Calculated properties

3R-TaS2 (space group R3m), sheet, 1 layer / PBE+D3(BJ) / average nearest-neighbour interatomic distance 2.474 angstrom / z_max − z_min of the atomic positions 3.140 angstrom / lattice parameter a 3.311 angstrom
SrCaTi2O6 (space group Fm-3m, no. 225) / SevenNet-0+D3(BJ) (machine-learned potential) / formation energy per atom -3.24 eV atom⁻¹
cristobalite-type BPO4 / PBE0@PBE / calculated max. energy gap near EF 10.35 eV / calculated electronic gap between occupied and empty levels 10.35 eV
Na3AlGeSe (space group Ima2, no. 46), (010) slab, 6.9 Å thick / GGA-PBEsol / conduction band minimum below the vacuum level 2.11 eV